## ordered Cd0.25Zn0.75Te (P-43m)
DD-RSH-CAM with spin-orbit coupling results
calculated DD-RSH-CAM minimum direct gap minus fundamental gap: 0.00 eV

## Ba4InO (Cmcm)
rev-vdW-DF2 results
ρ_calc: 5.17 g/cm3
decomposition energy ΔE_d (compound minus competing phases): 58 meV atom⁻¹
density of states at the Fermi energy: 0.44 per eV per atom